{"compound": "Sn4GeSi3", "space_group": "R3m", "system": "-1% biaxial strain in the (0001) plane", "method": "PET-OMat-S (machine-learned potential)", "strain energy per atom [meV atom⁻¹]": 1.149, "average in-plane stress (tensile positive) [GPa]": -0.638}
{"compound": "Nb1 Si4 Ti2 Zr1", "space_group": "Pmmm, No. 47", "method": "WC", "ΔH_f [eV/atom]": -0.54}